Be/Ge co-doped rocksalt AlN with 12.5% Be and 12.5% Ge on the cation sites, stress-free, one quasi-random Al36Be6Ge6N48 cell by PBEsol (remark: the same calculation in r2SCAN+rVV10 missed its lab check) → energy relative to the wurtzite phase 340.4 meV per formula unit
rock salt AlN with Mg on 6.25% of the cation sites and W on 2.08% of the cation sites, stress-free, one quasi-random Al44Mg3WN48 cell by LDA (remark: the same calculation in r2SCAN+rVV10 missed its lab check) → energy relative to the wurtzite phase 139.2 meV per formula unit
ZnO in the flat-layer P6_3/mmc-type hexagonal structure (planarity imposed), with Li on 25% and Al on 25% of cation sites, stress-free, one quasi-random Zn24Li12Al12O48 cell by r²SCAN+rVV10 (remark: not checked against measurements) → energy relative to the wurtzite phase 55.1 meV per formula unit
layered hexagonal (held flat) AlN with Mg on 16.7% of the cation sites and Ge on 16.7% of the cation sites, stress-free, one quasi-random Al32Mg8Ge8N48 cell by LDA (remark: not checked against measurements) → energy relative to the wurtzite phase 214.9 meV per formula unit
Ga/Lu co-doped rocksalt AlN with 8.33% Ga and 8.33% Lu on the cation sites, stress-free, one quasi-random Al40Ga4Lu4N48 cell by r²SCAN (remark: the same calculation in r2SCAN+rVV10 missed its lab check) → energy relative to the wurtzite phase 400.1 meV per formula unit
h-BN-like Zn0.67Mg0.33O with 16.7% Sr substitution on the cation sublattice, layers constrained to be planar, stress-free, one quasi-random Zn24Mg16Sr8O48 cell by LDA (remark: not checked against measurements) → energy relative to the wurtzite phase 62.5 meV per formula unit
zb-ZnO:Li,Sc with Li on 4.17% and Sc on 4.17% of cation sites, stress-free, one quasi-random Zn44Li2Sc2O48 cell by HSE06 on r²SCAN+rVV10 geometries (remark: not checked against measurements) → energy relative to the wurtzite phase 33.8 meV per formula unit
h-BN-like ZnS with 16.7% Cd substitution on the cation sublattice, layers constrained to be planar, stress-free, one quasi-random Zn40Cd8S48 cell by r²SCAN+rVV10 (remark: not checked against measurements) → energy relative to the wurtzite phase 318.7 meV per formula unit
vacancy-compensated Al-doped ZnO in the layered hexagonal phase, kept flat, with 4.17% Al and 2.08% vacancies per cation site, stress-free, one quasi-random Zn45Al2O48 cell by LDA (remark: not checked against measurements) → energy relative to the wurtzite phase 105.5 meV per formula unit
AlN in the flat-layer P6_3/mmc-type hexagonal structure (planarity imposed), with B on 4.17% and Gd on 4.17% of cation sites, stress-free, one quasi-random Al44B2Gd2N48 cell by r²SCAN+rVV10 (remark: not checked against measurements) → energy relative to the wurtzite phase 273.4 meV per formula unit
rock salt GaN with P on 2.08% of the anion sites, stress-free, Ga48PN47 cell by r²SCAN (remark: the same calculation in r2SCAN+rVV10 missed its lab check) → energy relative to the wurtzite phase 968.8 meV per formula unit
GaN in the flat-layer P6_3/mmc-type hexagonal structure (planarity imposed), with Sr on 4.17% and Ge on 4.17% of cation sites, stress-free, one quasi-random Ga44Sr2Ge2N48 cell by LDA (remark: not checked against measurements) → energy relative to the wurtzite phase 469.1 meV per formula unit
Zn/Sn co-doped rocksalt AlN with 4.17% Zn and 4.17% Sn on the cation sites, stress-free, one quasi-random Al44Zn2Sn2N48 cell by LDA (remark: the same calculation in r2SCAN+rVV10 missed its lab check) → energy relative to the wurtzite phase 264.4 meV per formula unit
rock salt AlN with Mg on 12.5% of the cation sites and compensating vacancies on 4.17% of the N sites, stress-free, one quasi-random Al42Mg6N46 cell by PBEsol (remark: the same calculation in r2SCAN+rVV10 missed its lab check) → energy relative to the wurtzite phase 123.8 meV per formula unit
Al0.75Sc0.25N in the flat-layer P6_3/mmc-type hexagonal structure (planarity imposed), with Mg on 4.17% and Hf on 4.17% of cation sites, stress-free, one quasi-random Al32Sc12Hf2Mg2N48 cell by r²SCAN+rVV10 (remark: not checked against measurements) → energy relative to the wurtzite phase 80.4 meV per formula unit
layered hexagonal AlN (flatness imposed) with an P content of 4.17% on the anion sublattice, stress-free, Al48P2N46 cell by r²SCAN (remark: not checked against measurements) → energy relative to the wurtzite phase 300.7 meV per formula unit
zinc blende ZnO with Na on 4.17% of the cation sites and Al on 4.17% of the cation sites, stress-free, one quasi-random Zn44Na2Al2O48 cell by LDA (remark: not checked against measurements) → energy relative to the wurtzite phase 23.1 meV per formula unit
GaN in the flat-layer P6_3/mmc-type hexagonal structure (planarity imposed), with Be on 4.17% and Zr on 4.17% of cation sites, stress-free, one quasi-random Ga44Be2Zr2N48 cell by LDA (remark: not checked against measurements) → energy relative to the wurtzite phase 423.6 meV per formula unit
zb-AlN:Mg,Zr with Mg on 12.5% and Zr on 12.5% of cation sites, stress-free, one quasi-random Al36Mg6Zr6N48 cell by PBEsol (remark: not checked against measurements) → energy relative to the wurtzite phase 109.5 meV per formula unit
layered hexagonal (held flat) AlN with Sr on 12.5% of the cation sites and Si on 12.5% of the cation sites, stress-free, one quasi-random Al36Sr6Si6N48 cell by PBEsol (remark: not checked against measurements) → energy relative to the wurtzite phase 295.2 meV per formula unit
layered hexagonal (held flat) AlN with Mg on 25% of the cation sites and Hf on 25% of the cation sites, with the dopants confined to every second basal plane, stress-free, Al24Mg12Hf12N48 cell by r²SCAN+rVV10 (remark: not checked against measurements) → energy relative to the wurtzite phase 48.4 meV per formula unit
NaCl-type ZnO with La on 8.33% of cation sites, compensated by 4.17% cation-site vacancies, stress-free, one quasi-random Zn42La4O48 cell by LDA (remark: the same calculation in r2SCAN+rVV10 missed its lab check) → energy relative to the wurtzite phase 168.7 meV per formula unit
layered hexagonal (held flat) GaN with As on 2.08% of the anion sites, stress-free, Ga48N47As cell by LDA (remark: not checked against measurements) → energy relative to the wurtzite phase 488.3 meV per formula unit
h-BN-like ZnS with 16.7% Mg substitution on the cation sublattice, layers constrained to be planar, stress-free, one quasi-random Zn40Mg8S48 cell by LDA (remark: not checked against measurements) → energy relative to the wurtzite phase 303.0 meV per formula unit